Within r2SCAN, interstitial Ir in monoclinic HfO2 (P21/c) (net spin 1 μB at charge +4 and 0 μB at charge +3) (remark: an unsure charge correction; this method missed its lab check) is found to have a (+4/+3) CTL above the VBM of 0.25 eV and a (+4/+3) CTL below the CBM of 4.33 eV.

Within G0W0@r2SCAN + r2SCAN relaxation energies, the point defect Ce_C in carbon (C) (Fd-3m, No. 227) (remark: not converged with the cell's size; less sure for a partly filled d or f shell; the host's gap may be too narrow; not checked against measurements) is found to have a (0/-1) CTL above the VBM of 5.28 eV.

Within HISS, the point defect Pb_Si in β-trisilicon tetranitride (M_tot = 1 μ_B at q = -1, M_tot = 0 μ_B at q = -2) (remark: one charge is never the lowest (negative U); it has rearranged away from the named sites; this method missed its lab check) is found to have a (-1/-2) CTL above the VBM of 3.13 eV and a (-1/-2) CTL below the CBM of 3.49 eV.

Within HSE06, the point defect S_O in hafnium zirconate (HfZrO4) (Pc, No. 7) (ordered alloy, lowest-energy configuration for each charge state) (remark: its two charges lie on unlike sites or axes; not checked against measurements) is found to have a (0/-1) CTL above the VBM of 5.35 eV, a pressure coefficient of ε(0/-1) − E_V of 15 meV/GPa and a pressure coefficient of E_C − ε(0/-1) of -4 meV/GPa.

Within G0W0@r2SCAN + r2SCAN relaxation energies, Y on C's site in 3C-SiC (F-43m) (remark: a charge may not be stable; less sure for a partly filled d or f shell; a doubtful quasiparticle; not converged with the cell's size; not checked against measurements) is found to have a (+2/+1) CTL above the VBM of 1.88 eV.

Within HSE06, CH on Se's site in free-standing monolayer 2H-WSe2 (remark: a shallow level, mostly set by the cell's size; depends on the cell's size; such values missed their lab check) is found to have a (0/-1) CTL above the VBM of 0.49 eV, a (0/-1) CTL below the CBM of 1.59 eV and a (0/-1) charge transition level relative to the vacuum level of -4.98 eV.

The N_O–V_O center in bixbyite yttrium sesquioxide (lowest-energy structure taken separately for each charge) was studied in HSE06 (remark: its two charges lie on unlike sites or axes; not checked against measurements), where its (+1/0) CTL above the VBM equals 3.52 eV, its pressure coefficient of ε(+1/0) − E_V equals -4 meV/GPa and its pressure coefficient of E_C − ε(+1/0) equals 33 meV/GPa.

Within r2SCAN with HSE06 band edges, the point defect Fe_Ge in GeSi3 (P-4m2, No. 115) (atomically ordered alloy) (remark: less sure for a partly filled d or f shell; this method missed its lab check) is found to have a (0/-1) CTL above the VBM of 0.70 eV and a (0/-1) CTL below the CBM of 0.23 eV.

The point defect P_O in sapphire (aluminum(III) oxide) (μ_tot(q = +3) = 0 μB, μ_tot(q = +2) = 1 μB, q = +2 in a metastable atomic configuration) was studied in r2SCAN (remark: it has rearranged away from the named sites; one charge is never the lowest (negative U); this method missed its lab check), where its (+3/+2) CTL above the VBM equals 3.73 eV and its (+3/+2) CTL below the CBM equals 3.42 eV.

Bi-site In in free-standing BiOCl single layer was studied in HSE06 (remark: such values missed their lab check), where its (0/-2) CTL above the VBM equals 3.27 eV, its (0/-2) CTL below the CBM equals 0.50 eV and its (0/-2) charge transition level relative to the vacuum level equals -4.91 eV.

Within r2SCAN+rVV10 with HSE06 band edges, the point defect As_i in 2H-molybdenum(IV) selenide (P63/mmc, No. 194) (remark: a lower state may be missing) is found to have a (+2/-1) CTL above the VBM of 0.40 eV and a (+2/-1) CTL below the CBM of 1.00 eV.

Within r2SCAN+rVV10 with HSE06 band edges, the point defect Na_W in 2H-tungsten(IV) sulfide (remark: a charge may not be stable; an unsure finite-size correction) is found to have a (-2/-3) CTL above the VBM of 1.54 eV and a (-2/-3) CTL below the CBM of 0.04 eV.